Calculated properties

Q: What does B3LYP-D4/C-PCM with 12 explicit outer waters give for [Ni(OH)(H2O)5]2+ in water (octahedral, quartet) (remark: a ligand is largely a radical, so the oxidation state is only formal)?
A: The mean bond length ⟨Ni–OH⟩ is 1.926 Å, the average Ni–OH₂ bond length is 2.095 Å, the average number of HBs donated to the outer solvating waters is 11 and the average number of HBs accepted from the outer solvating waters is 3.